Simulation summary

crystal & system & functional & remark & result \\
\hline
bilayer of BiTeBr (Te-Bi-Br from the bottom) in AbC BaC stacking & atomic planes listed from the bottom, A/B/C for anions and a/b/c for cations & r2SCAN+rVV10 & not checked against measurements & valence band maximum relative to the vacuum above (at 0.24 of the way from Γ to K) -6.752 eV; share of the valence band maximum on layer 1 from the bottom 5 %; share of the valence band maximum on layer 2 from the bottom 95 %; conduction band minimum relative to the vacuum above (at Γ) -5.531 eV; share of the conduction band minimum on layer 1 from the bottom 92 %; share of the conduction band minimum on layer 2 from the bottom 8 % \\
bilayer of GaSe-type Ga2SSe (S-Ga-Ga-Se from the bottom) on ZrS2 in AbC BccB stacking & stacking notation starts at the bottom, capitals mark anions, common in-plane lattice imposed on the layers & optB86b-vdW & not checked against measurements & valence band maximum relative to the vacuum above -5.973 eV; conduction band minimum relative to the vacuum above -5.159 eV \\
GaS/PtSSe van der Waals heterostructure with GaS below and PtSSe above, AbbA BcA stacked, PtSSe sequence S-Pt-Se from the bottom & stacking notation starts at the bottom, capitals mark anions, common in-plane lattice imposed on the layers & optB86b-vdW & not checked against measurements & valence band maximum relative to the vacuum above -5.384 eV; conduction band minimum relative to the vacuum above -4.216 eV \\
Ga$_2$SeTe bilayer of GaSe-type layers in AbbA BaaB stacking, the lower layer Se-Ga-Ga-Te and the upper Te-Ga-Ga-Se from the bottom & atomic planes listed from the bottom, A/B/C for anions and a/b/c for cations & HSE06 on r2SCAN+rVV10 geometries & not checked against measurements & valence band maximum relative to the vacuum above (at 0.19 of the way from Γ to K) -5.847 eV; share of the valence band maximum on layer 1 from the bottom 50 %; share of the valence band maximum on layer 2 from the bottom 50 %; conduction band minimum relative to the vacuum above (at Γ) -3.966 eV; share of the conduction band minimum on layer 1 from the bottom 50 %; share of the conduction band minimum on layer 2 from the bottom 50 % \\
bilayer of GaSe-type In2SSe (S-In-In-Se from the bottom) in AbbA CbbC stacking & atomic planes listed from the bottom, A/B/C for anions and a/b/c for cations & optB86b-vdW & not checked against measurements & valence band maximum relative to the vacuum above -5.811 eV; conduction band minimum relative to the vacuum above -4.695 eV \\
PtSSe (S-Pt-Se from the bottom) on SnS$_2$ bilayer in AbC BcA stacking & stacking notation starts at the bottom, capitals mark anions, common in-plane lattice imposed on the layers & optB86b-vdW & not checked against measurements & valence band maximum relative to the vacuum above -5.546 eV; conduction band minimum relative to the vacuum above -4.699 eV \\
monolayer of NbOI$_2$-type NbOClBr (Cl and Br on alternate bridges, with the metals paired across Cl) & relaxed from a polar initial structure & PBEsol & not checked against measurements & valence band maximum relative to the vacuum above -5.884 eV; conduction band minimum relative to the vacuum above -5.102 eV \\
a bilayer of GaSe-type GaInS2 (S-Ga-In-S from the bottom) on PtSe2 in AbC BaaB stacking & sites lettered from the bottom, anions in capitals, strained to a common lattice & r2SCAN+rVV10 & not checked against measurements & valence band maximum relative to the vacuum above (at 0.21 of the way from Γ to K) -6.222 eV; share of the valence band maximum on layer 1 from the bottom 72 %; share of the valence band maximum on layer 2 from the bottom 28 %; conduction band minimum relative to the vacuum above (at 0.48 of the way from Γ to M) -4.724 eV; share of the conduction band minimum on layer 1 from the bottom 96 %; share of the conduction band minimum on layer 2 from the bottom 4 % \\
bilayer of WSiGeN4 (N-Si-N-W-N-Ge-N from the bottom) on WSiGeN4 (N-Ge-N-W-N-Si-N from the bottom) in AbBcBbA BaAcAaB stacking & atomic planes listed from the bottom, A/B/C for anions and a/b/c for cations & r2SCAN+rVV10 & not checked against measurements & valence band maximum relative to the vacuum above (at Γ) -5.511 eV; share of the valence band maximum on layer 1 from the bottom 50 %; share of the valence band maximum on layer 2 from the bottom 50 %; conduction band minimum relative to the vacuum above (at K) -3.750 eV; share of the conduction band minimum on layer 1 from the bottom 50 %; share of the conduction band minimum on layer 2 from the bottom 50 % \\
0°-aligned MgBr$_2$ bilayer with AbC-BcA stacking order & atomic planes listed from the bottom, A/B/C for anions and a/b/c for cations & HSE06 on r2SCAN+rVV10 geometries & not checked against measurements & valence band maximum relative to the vacuum above (at Γ) -8.159 eV; share of the valence band maximum on layer 1 from the bottom 50 %; share of the valence band maximum on layer 2 from the bottom 50 %; conduction band minimum relative to the vacuum above (at Γ) -2.243 eV; share of the conduction band minimum on layer 1 from the bottom 50 %; share of the conduction band minimum on layer 2 from the bottom 50 % \\
a parallel bilayer of CdI2-type ZnBr2 on ZrS2 in AbC AbC stacking & sites lettered from the bottom, anions in capitals, strained to a common lattice & LDA & not checked against measurements & valence band maximum relative to the vacuum above -6.415 eV; conduction band minimum relative to the vacuum above -5.415 eV \\
a parallel bilayer of CdCl2 on GaSe in AbbA CaB stacking & sites lettered from the bottom, anions in capitals, strained to a common lattice & rev-vdW-DF2 with spin-orbit coupling & not checked against measurements & valence band maximum relative to the vacuum above (at 0.25 of the way from Γ to K) -5.904 eV; share of the valence band maximum on layer 1 from the bottom 96 %; share of the valence band maximum on layer 2 from the bottom 4 %; conduction band minimum relative to the vacuum above (at Γ) -4.364 eV; share of the conduction band minimum on layer 1 from the bottom 53 %; share of the conduction band minimum on layer 2 from the bottom 47 % \\